Simulation summary

- Fe2Ba3O5Br2 (I213): r2SCAN+U magnetic moment 0.0 μB per atom
- Zn2Ho (Imma): r2SCAN resistivity temperature coefficient α at 300 K 0.35 % per K, ρ(77 K) 6.1 μΩ·cm, resistivity of a 8 nm nanowire along the most favorable of the three axes at 300 K 34 μΩ·cm, current-weighted carrier mean free path ℓ (300 K) 5.3 nm, τ_Drude (300 K) 8.7 fs, Wiedemann–Franz electronic thermal conductivity at 300 K 24 W m-1 K-1
- ZrInAgS4 (Imma): r2SCAN + SOC (remark: The undoped crystal's own electrons and holes change the coefficient by 10 μV/K or more up to 10¹⁸ per cm³ at 900 K, and the second set's often at heavier doping and lower temperature too. Those values hang on the gap, and on giving electrons and holes the same relaxation time. r2SCAN usually makes a gap too narrow. HSE06 gives these bands a gap of 1.45 eV) thermopower S (undoped, a direction, 600 K) 39 μV K⁻¹, thermopower S (undoped, a direction, 900 K) 30 μV K⁻¹, Seebeck coefficient S_b of the undoped material at 600 K -400 μV K⁻¹, Seebeck coefficient S_b of the undoped material at 900 K -254 μV K⁻¹, intrinsic Seebeck coefficient along the c axis at 600 K -362 μV K⁻¹, intrinsic Seebeck coefficient along the c axis at 900 K -272 μV K⁻¹
- CdAg2GeTe4 (I-4): r2SCAN+rVV10 root-mean-square displacement of Ag along one axis at 0 K 0.055 angstrom, root-mean-square displacement of Cd along one axis at 0 K 0.050 angstrom, root-mean-square displacement of Ge along one axis at 0 K 0.045 angstrom, root-mean-square displacement of Te along one axis at 0 K 0.044 angstrom
- SnMgN2 (I-42d): r2SCAN ε_inf 5.65, ionic dielectric constant 3.93, optical refractive index 2.38, n_max − n_min 0.083, below-bandgap Fresnel reflectance 0.166, clamped-ion polarisability 8.10 Å³ per formula unit
- HgAg2GeTe3S (Cm), conduction-band electrons: HSE06 + SOC absolute Seebeck coefficient S(T = 300 K) at doping level N = 1e+18 cm⁻³ -262 μV K⁻¹, absolute Seebeck coefficient S(T = 300 K) at doping level N = 1e+19 cm⁻³ -121 μV K⁻¹, absolute Seebeck coefficient S(T = 300 K) at doping level N = 1e+20 cm⁻³ -66 μV K⁻¹
- GaLaCaO4 (Pnma): r2SCAN vibrational free energy at 50 K 58 meV/atom, vibrational free energy at 100 K 57 meV/atom, vibrational free energy at 200 K 46 meV/atom, vibrational free energy at 298 K 28 meV/atom, vibrational free energy at 600 K -66 meV/atom, vibrational free energy at 1000 K -247 meV/atom
- MgZnSe2 (Pna21), electrons: r2SCAN + SOC absolute Seebeck coefficient S(T = 600 K) at doping level N = 1e+18 cm⁻³ -367 μV K⁻¹, absolute Seebeck coefficient S(T = 600 K) at doping level N = 1e+19 cm⁻³ -181 μV K⁻¹, absolute Seebeck coefficient S(T = 600 K) at doping level N = 1e+20 cm⁻³ -56 μV K⁻¹
- BiSc(BO3)2 (R-3), electrons: r2SCAN + SOC absolute Seebeck coefficient S(T = 300 K) at doping level N = 1e+18 cm⁻³ -650 μV K⁻¹, absolute Seebeck coefficient S(T = 300 K) at doping level N = 1e+19 cm⁻³ -452 μV K⁻¹, absolute Seebeck coefficient S(T = 300 K) at doping level N = 1e+20 cm⁻³ -259 μV K⁻¹, absolute Seebeck coefficient S(T = 300 K) at doping level N = 1e+21 cm⁻³ -100 μV K⁻¹
- CdMg2O3 (Cc): r2SCAN ε_inf 3.50, ionic dielectric constant 3.39, optical refractive index 1.87, n_max − n_min 0.006, below-bandgap Fresnel reflectance 0.092, clamped-ion polarisability 8.55 Å³ per formula unit
- NdRbS2 (R-3m): r2SCAN+rVV10 root-mean-square displacement of Rb along one axis at 298 K 0.125 angstrom, root-mean-square displacement of Nd along one axis at 298 K 0.089 angstrom, root-mean-square displacement of S along one axis at 298 K 0.096 angstrom
- ZnBa2S3 (Pnma), temperature: 600 K: r2SCAN+rVV10 a-axis lattice thermal conductivity of a single 100 nm grain 0.76 W m-1 K-1, grain-interior phonon thermal conductivity parallel to b at 100 nm grain size 1.2 W m-1 K-1, lattice thermal conductivity along the c axis within a single 100 nm grain 0.75 W m-1 K-1